DFT results

| Crystal | Case | Functional | Remark | ε(+1/0) − E_VBM, In0.5Ga0.5As [eV] |
|---|---|---|---|---|
| As_Al near the Al2O3/In0.5Ga0.5As(001) heterointerface on the cation-terminated face | 2.1 Å into the amorphous Al2O3 from interface 1, the upper cation-terminated (001) face of In0.5Ga0.5As against Al2O3, at a site bonded to 6 O | HISS | one site in one model; one charge is only metastable; includes a wider rearrangement of the stack; not converged with the cell's size; the same calculation in HSE06 missed its lab check | -0.94 |